Simulation summary

Cl-capped silicon (100)-(2×1) surface, one Cl on each atom of the dimers, reaction Cl* + Si2H6 → H* + SiH2(SiH3)Cl, 1.18 nm² cell, gas at 10 Pa | transition-state theory on optB88-vdW//r2SCAN+rVV10 (remark: r2SCAN+rVV10 missed its lab check on sticking probabilities; a lower, reacted state exists) | common logarithm of the net per-site reaction rate in s⁻¹ at 150 °C, competition from other reactions ignored -13.9 | common logarithm of the net per-site reaction rate in s⁻¹ at 250 °C, competition from other reactions ignored -11.2 | common logarithm of the net per-site reaction rate in s⁻¹ at 350 °C, competition from other reactions ignored -9.3 | common logarithm of the net per-site reaction rate in s⁻¹ at 450 °C, competition from other reactions ignored -7.9
amorphous SiO2 film surface with an areal OH density of 4.1/nm², reaction Ru(dmbd)(CO)3 → Ru(dmbd)(CO)2* + CO (Ru(dmbd)(CO)3 = tricarbonyl(2,3-dimethylbutadiene)ruthenium) at a full inhibitor layer of acetic acid (bound by AcOH + OH* → C2H3O2* + H2O; 3.4 per nm²), less one molecule per cell,, 1.45 nm² cell, gas at 10 Pa | transition-state theory on r2SCAN+rVV10 (remark: not checked against measurements; one patch of a glass that a learned potential made; the slab has a lower form; with estimated vibrations) | common logarithm of the net per-site reaction rate in s⁻¹ at 150 °C, competition from other reactions ignored -15.1 | common logarithm of the net per-site reaction rate in s⁻¹ at 250 °C, competition from other reactions ignored -12.6 | common logarithm of the net per-site reaction rate in s⁻¹ at 350 °C, competition from other reactions ignored -10.8
gas-phase reaction of Al(N(CH3)2)3 with SiH4 to form Al(N(CH3)2)2(SiH3) and HN(CH3)2 | ωB97M-V//ωB97X-D3(BJ) | κ_Eckart (highest TS, 100 °C) 3.7 | κ_Eckart (highest TS, 200 °C) 2.2 | κ_Eckart (highest TS, 300 °C) 1.7 | κ_Eckart (highest TS, 400 °C) 1.5
bare molybdenum(110), reaction MoO2Cl2 → MoO2Cl* + Cl* at a full inhibitor layer of 3-hexyne (bound by hexyne → C6H9* + ½ H2; 3.3 per nm²), 1.54 nm² cell, gas at 10 Pa | transition-state theory on rev-vdW-DF2//r2SCAN+rVV10 (remark: not checked against measurements; from a constrained structure, not a true saddle; the top may be a constrained point on the way into the layer; with estimated vibrations) | log10(k_rev/s⁻¹) at 400 °C -5.0 | log10 of the reactive sticking probability at 400 °C -7.1